DFT results

Crystal	System	Theory	Remark	RA_doped − RA_clean [fΩ m²]	Specific resistance [fΩ m²]	Average electron reflection coefficient [%]	G/A (Landauer) [×10¹⁵ S/m²]
Mo on the Si site at the (110) twin boundary in MnP-type NiSi	1.47 solute atoms/nm²	r2SCAN + Landauer transport	this method missed its lab check on pure metals' clean boundaries; may not be converged	0.5	1.67	50.3	0.3007